First-principles data

Sr₂VN₃ (Cmcm) was studied in DFT-r2SCAN, where its splitting of the top two valence bands equals 0.00 eV.

Tl3Er2YSe6 (C2/m) was studied in r2SCAN+rVV10, where its splitting of the top two valence bands equals 1.01 eV.

Within DFT-r2SCAN, PbSeO₃ (P2₁/c) is found to have a splitting of the top two valence bands of 0.00 eV.

Within r2SCAN+U, Ba₃CoScO₆ (R3̄c) is found to have a splitting of the top two valence bands of 0.00 eV.

Within DFT-r2SCAN, CaTmCuSe3 (Cmcm) is found to have a splitting of the top two valence bands of 0.00 eV.

Within DFT-r2SCAN, SrPd₃Hf₄O₁₂ (Im3̄) is found to have a splitting of the top two valence bands of 0.05 eV.

RbKGeSe₃ (P1̄) was studied in r2SCAN+rVV10, where its splitting of the top two valence bands equals 0.00 eV.

Within DFT-r2SCAN, KYW₂O₈ (C2/c) is found to have a splitting of the top two valence bands of 0.02 eV.